DFT results

PBE0 gives GeSi4 [C2/m] a theoretical direct band gap of 2.127 eV.
HSE06 predicts that HP-Bi2O3 [P31c] (-1.6% biaxial strain in the (0001) plane) has a theoretical direct band gap of 2.704 eV, a strain-induced change in total energy of 2.856 meV/atom and a mean in-plane stress (negative in compression) of -1.760 GPa. Experimentally, unstrained Bi2O3 (β, tetragonal, P-421c) has a band gap of 2.58 eV.
HSE06 predicts that Rb₂CsNbS₄ [No. 121] has a theoretical direct band gap of 3.478 eV.
HSE06 predicts that TlInSeCl6 [I-4] (-0.8% uniaxial strain along [001]) has a theoretical direct band gap of 3.147 eV.
HSE06 predicts that NaAlAsH [No. 186] has a theoretical direct band gap of 3.420 eV.
r²SCAN50 gives Mg₃CdTeS₃ [No. 160] (+1% strain along [112̄0], no Poisson relaxation) a theoretical direct band gap of 4.876 eV.
HSE06 gives ordered MgSe₀.₅Te₀.₅ [No. 160] a theoretical direct band gap of 2.593 eV.
DD-PBE0 predicts that AsTeF [No. 186] has a theoretical direct band gap of 1.737 eV.
PBEsol predicts that CdZn₆Te₇ [No. 160] has a theoretical direct band gap of 0.930 eV.
HSE06 predicts that Ca₂YAuO₆ [No. 225] has a theoretical direct band gap of 3.772 eV.
LDA gives LiGaSeS [No. 24] (+0.75% (001) biaxial strain) a theoretical direct band gap of 2.403 eV.
PBEsol predicts that BeZnTe2 [I-42d] has a theoretical direct band gap of 2.003 eV.